Computed values

We ran r2SCAN on V_Si× in cubic TiSiO4 (F-43m, No. 216) and found that its change of the net moment by a vacancy is 0.00 μB.
When the (001) surface of KTlS (P21/m) is calculated with r²SCAN+rVV10, the surface energy is 0.3 J/m².